| Crystal | Functional | Thermal ionisation energy of the first trapped electron [eV] | Relaxation energy (1st e⁻) [eV] | U_eff [eV] | E_b [eV] |
|---|---|---|---|---|---|
| three-coordinated vacancy in HfO2 (Δμ(O) = −3 eV) | VASP (PBEsol, Makov-Payne) | 1.47 | 1.08 | 0.479 | 0.000 |